ωB97M-V//r2SCAN+rVV10 run on amorphous HfO2 surface with an OH density of 6.7 nm⁻², reaction O-H* + Hf(NMe2)4 → O-Hf(NMe2)3* + HNMe2 (Hf(NMe2)4 = tetrakis(dimethylamido)hafnium) at a full inhibitor layer of hexanethiol (bound by HexSH + OH* → C6H13S* + H2O; 4.2 per nm²), supercell area of 1.19 nm² (remark: not checked against measurements; a higher saddle may lie on the way; one patch of a glass that a learned potential made; the top may be a constrained point on the way into the layer) finished: ETS relative to the separated reactants = 1.56 eV, transition-state energy difference between the inhibited and uninhibited surfaces (inhibited − uninhibited, each at its best site) = 3.69 eV
RPBE ΔSCF on r2SCAN+rVV10 geometries run on Ru(0001), with a quarter layer of O in hcp hollows (2×2), C atom (in C9H9O3Ru; bonded to 2 H, C and Ru; C-C 1.42 Å, C-Ru 2.25 Å) of the adsorbed product of the step Ru(dmbd)(CO)3 → C9H9O3Ru* + H* (Ru(dmbd)(CO)3 dissociates at a C-H bond of one of the diene's methyls; dmbd = 2,3-dimethylbutadiene), coverage 0.99 per nm² (remark: not checked against measurements; the product may have lower forms) finished: core-level C 1s binding-energy shift (relative to C bonded to 2 H, C and Ru in gaseous Ru(dmbd)(CO)3, after adding the adsorbate-free surface's work function) = -0.37 eV
ωB97M-V//PBE0-D3(BJ) run on gas-phase reaction GaF3 + H2O → GaF2(OH) + HF (remark: not checked against measurements) finished: 298 K reaction enthalpy = 14.6 kJ mol⁻¹, reaction free energy at 298 K and 1 bar = 13 kJ mol⁻¹, reaction free energy at 500 K and 1 bar = 11 kJ mol⁻¹, reaction free energy at 700 K and 1 bar = 9 kJ mol⁻¹
transition-state theory on r2SCAN+rVV10 run on clean (110) facet of W, reaction WCl5 → WCl4* + Cl* at a full inhibitor layer of butanethiol (bound by BuSH → C4H9* + S* + ½ H2; 2.7 per nm²), 1.48 nm² slab cell, gas phase at 10 Pa (remark: not checked against measurements; from a constrained structure, not a true saddle; the adsorbed precursor is ionized, so this holds only at about one per cell; the inhibitors move aside, over an unknown barrier; the product can fall back, so it assumes a further step that takes 1 s; the rate leaves out the wait in a deeper state, so may be far too fast; the top may be a constrained point on the way into the layer; with estimated vibrations) finished: log10 of the site-normalised net rate (s⁻¹) at 250 °C, parallel reactions not considered = 4.1, log10 of the site-normalised net rate (s⁻¹) at 400 °C, parallel reactions not considered = 4.0, log10 of the site-normalised net rate (s⁻¹) at 550 °C, parallel reactions not considered = 1.5
r2SCAN run on single O2 molecule in an interstitial position in low-density (4.75 g/cm³) amorphous InGaZnO4, site next to a void, relaxing at q = 0 to triplet O2 with one O–Zn bond of 2.45 Å and no metal bond on the other O (remark: a learned potential made the glass; not checked against measurements, and a related check on crystals missed; one site in one model; in a larger cell the conduction band may take its electrons; includes a lasting rearrangement of the glass) finished: Ec − ε(0/2-) = 0.16 eV
LC-ωPBE-D3(BJ)/SMD//B3LYP-D4 run on the aqueous oxidation of the Si-Sb bond of SiH2(OH)-SbH2 (a cluster model of antimony-doped silicon) by HO2⁻, 3 further explicit waters, etchant at 1 mol/L, multistep oxidation (remark: this method missed its lab check) finished: free energy of activation ΔG_act (25 °C, max. rise from reactants or any prior minimum) = 49.1 kJ mol⁻¹, lg(k/s⁻¹) per bond from Eyring theory at 25 °C and c(etchant) = 1 mol/L = 4.2
r2SCAN+rVV10//rev-vdW-DF2 run on Ni(cyclo[CCHCHCHCH])(NO) adsorbed on Al/Ni-terminated NiAl(110) (remark: the same calculation in rev-vdW-DF2 missed its lab check) finished: formation energy relative to Ni(s), CH4(g), NH3(g), H2O(g) and H2(g) = 8.98 eV
scalar-relativistic r2SCAN run on pair of neutral Al and Hg atoms in vacuum, different orbitals for different spins, lowest state found finished: S² expectation value at an internuclear distance of 2 Å = 0.76, S² expectation value at an internuclear distance of 2.2 Å = 0.76, S² expectation value at an internuclear distance of 2.4 Å = 0.76, S² expectation value at an internuclear distance of 2.6 Å = 0.76